First-principles data

With r2SCAN+rVV10, we obtain for the reaction O-H* + AlMe2Cl → O-AlMe2* + HCl (first ligand exchange) on hydroxylated α-Al2O3(0001) surface with 15.3 nm⁻² of bridging OH (1.37 nm² cell) (remark: the saddle may be that of another motion) a H-Cl distance at the transition state (a bond that the reaction forms) of 1.30 Å, a Al-O distance at the transition state (a bond that the reaction forms) of 1.81 Å, a O-H distance at the transition state (a bond that the reaction breaks) of 2.32 Å and a Al-Cl distance at the transition state (a bond that the reaction breaks) of 3.43 Å.

Calculations on the reaction Ga-O-H* + TiCl4 → Ga-O-TiCl3* + HCl (next cycle's ligand exchange; following O-H* + GaMe3 → O-GaMe2* + CH4 and then O-GaMe2* + H2O → O-GaMe(OH)* + CH4 and then O-GaMe(OH)* + H2O → O-Ga(OH)2* + CH4; the grafted Ga is bonded to one O and one OH of the surface) on OH-terminated α-cristobalite SiO2(101) with 4.9 OH nm⁻² as single silanols (1.63 nm² cell) with r2SCAN+rVV10 (remark: the starting surface has a lower form) yield a H-Cl distance at the transition state (a bond that the reaction forms) of 1.58 Å, a Ti-O distance at the transition state (a bond that the reaction forms) of 1.85 Å, a O-H distance at the transition state (a bond that the reaction breaks) of 1.18 Å, a Ti-Cl distance at the transition state (a bond that the reaction breaks) of 3.08 Å and a lower bound on the transition state's imaginary frequency of 346 cm-1.

With r2SCAN+rVV10, we obtain for the reaction N-H* + ZrCl4 → N-ZrCl3* + HCl (first ligand exchange) on TiN(111) capped by a complete NH layer occupying the next N layer's sites (0.93 nm² cell) a H-Cl distance at the transition state (a bond that the reaction forms) of 1.44 Å, a Zr-N distance at the transition state (a bond that the reaction forms) of 2.21 Å, a N-H distance at the transition state (a bond that the reaction breaks) of 1.52 Å, a Zr-Cl distance at the transition state (a bond that the reaction breaks) of 3.31 Å and a lower bound on the transition state's imaginary frequency of 278 cm-1.